Calculated properties

Task: estimate the r²SCAN+SOC result for In2BPSb2(11-20) (P3m1) (4.2 Å film) (remark: doubtful: it includes the strain energy of another functional's geometry).
Answer: surface formation energy 0.3 J/m2

Task: estimate the DFT (PBE) result for the (010) surface of Ta2O5 (Pmmn) (19.5 Å film).
Answer: surface formation energy 0.7 J/m2

Q: What does DFT (PBEsol) give for InCu2La(110) (Fm-3m) (4.8 Å film)?
A: The surface formation energy is 1.0 J/m2.

Task: estimate the DFT (LDA) result for Ga4ZnNi(100) (C2/m) (13.3 Å film) (remark: doubtful: it includes the strain energy of another functional's geometry).
Answer: surface formation energy 1.0 J/m2

Q: What does DFT (PBEsol) give for NiPtCo(11-20) (P3m1) (5.2 Å film)?
A: The surface formation energy is 2.4 J/m2.

Q: What does MACE-MPA-0 (machine-learned potential) give for melilite-type La2Si3N4O3(100) (3.9 Å film)?
A: The surface formation energy is 1.5 J/m2.

Task: estimate the vdW-DF-C09 result for GaAs(110) (4.0 Å film).
Answer: surface formation energy 0.7 J/m2
As measured, it has a surface energy of 0.86 J/m² (zinc-blende, (110) face).

Q: What does MACE-MPA-0 (machine-learned potential) give for BC2N(110) (P222_1) (5.1 Å film)?
A: The surface formation energy is 1.4 J/m2.

Task: estimate the WC result for ordered Sc0.5Al0.5N(11-20) (P3m1) (8.3 Å film) (remark: doubtful: it includes the strain energy of another functional's geometry).
Answer: surface formation energy 1.7 J/m2

Task: estimate the DFT (LDA) result for Mn2LaSi2(101) (I4/mmm) (11.1 Å film) (remark: doubtful: it includes the strain energy of another functional's geometry).
Answer: surface formation energy 2.0 J/m2

Q: What does DFT (PBE) give for NiPdGeSi(100) (Pmn2_1) (6.8 Å film)?
A: The surface formation energy is 1.3 J/m2.

Q: What does DFT (PBEsol) give for the (100) surface of SrRu2As2 (I4/mmm) (8.3 Å film)?
A: The surface formation energy is 1.6 J/m2.